PBEsol predicts that Ta5Co (space group P4/mmm) has a V/N of 16.4 Å^3/atom.